| Crystal | Space group | System | Theory | Remark | Substitution energy [eV] |
|---|---|---|---|---|---|
| Zr3NbC2N2 | R-3m | Mo atom occupying a Nb lattice site, 1 out of 4 | r2SCAN meta-GGA | - | 1.48 |
| Sr5Ge2Si | I4/mcm | Ga substituting for Si, 1 in 4 | r²SCAN+SOC | doubtful: it includes the strain energy of another functional's geometry | 0.39 |
| ordered MoAs0.5P0.5 | P-6m2 | Mn atom occupying a Mo lattice site, 1 out of 18 | SevenNet-l3i5 (machine-learned potential) | - | 0.47 |
| akimotoite (magnesium metasilicate) | R-3 | Be atom occupying a Si lattice site, 1 out of 14 | r²SCAN+D3(BJ) | doubtful: it includes the strain energy of another functional's geometry | 6.25 |
| Ge (germanium) | - | substitutional Ru dopant, 1 out of 54 | HSE06 hybrid DFT | doubtful: it includes the strain energy of another functional's geometry | 1.35 |
| SrTa2V2O11 | Cm | Re substituting for Ta (site 2 of 2), 1 in 4 | r2SCAN meta-GGA | doubtful | 5.69 |
| half-Heusler ScRhTe | - | Co atom occupying a Rh lattice site, 1 out of 8 | HSE06 hybrid DFT | doubtful: it includes the strain energy of another functional's geometry | 1.93 |
| Mo7Cr | R-3m | W atom occupying a Cr lattice site, 1 out of 4 | DFT (PBEsol) | - | -0.31 |
| Mg2YSi2 | P2/m | As substituting for Si, 1 in 12 | r2SCAN meta-GGA | - | -0.66 |
| BaHf3N4 | P6_3/mmc | Bi atom occupying a Hf lattice site (site 2 of 2), 1 out of 18 | DFT (PBEsol) | - | 6.23 |
| CaTlTeI | - | Br atom occupying an I lattice site in a sheet, 1 out of 9 | r2SCAN meta-GGA | - | -0.59 |
| SrRh2P2 | I4/mmm | S atom occupying a P lattice site, 1 out of 10 | DFT (PBEsol) | - | 0.35 |